Simulation summary

Compound; Space group; Theory; Result; measured
rutile-type ZrO2; -; PBEsol; "arithmetic mean of the Voigt and Reuss shear moduli 94.72 GPa; E_VRH 247.1 GPa; single-crystal elastic constant C11 254.5 GPa; single-crystal elastic constant C12 183.1 GPa; single-crystal elastic constant C13 150.0 GPa"; "ZrO2 (monoclinic, P21/c): shear modulus 96.5 GPa; ZrO2 (phase not stated): Young's modulus 200 GPa"
Sn2Ge3SSe4; Cm; r2SCAN; formation energy -0.2 eV per atom; -